## YPdSn₃ [Cmmm]
r2SCAN meta-GGA results
mean interband ε2 from 800 to 2500 nm: 29